Calculated properties

formula, space group, functional, result
Ca1 Mn1 Se2, No. 166, DFT (r2SCAN), density 4.56 g/cm³; energy above competing phases 59 meV/atom; cohesive energy 4.17 eV/atom
Rh2TaGa, Fm-3m, DFT (PBEsol), density 12.90 g/cm³; energy above competing phases 129 meV/atom; states at Fermi level 1.22 per eV per atom
Hg3 Mg1 Te4, No. 215, DFT (r2SCAN), density 6.73 g/cm³; energy above competing phases 13 meV/atom; cohesive energy 1.93 eV/atom
Li3Mg4Ga, R-3m, r²SCAN+rVV10, density 2.07 g/cm³; energy above competing phases 27 meV/atom; cohesive energy 2.01 eV/atom; states at Fermi level 0.27 per eV per atom
CaIr2P2, P3221, DFT (r2SCAN), density 9.06 g/cm³; energy above competing phases -28 meV/atom; cohesive energy 5.65 eV/atom
N2 Ti1 Zr1, No. 166, DFT (r2SCAN), density 6.43 g/cm³; energy above competing phases 60 meV/atom; cohesive energy 6.88 eV/atom; states at Fermi level 0.39 per eV per atom
Ag1 As1 Rb2, No. 63, r²SCAN+rVV10, density 4.57 g/cm³; energy above competing phases -34 meV/atom; cohesive energy 2.43 eV/atom
Bi2 S2 Se1, No. 166, r²SCAN+rVV10, density 6.86 g/cm³; energy above competing phases 42 meV/atom; cohesive energy 3.20 eV/atom